Calculations on the B_i^0 defect in B27 TiSi (supercell size: 32 atoms) with r²SCAN yield a density of states within about 0.4 eV of the Fermi level of 0.388 states/eV per atom.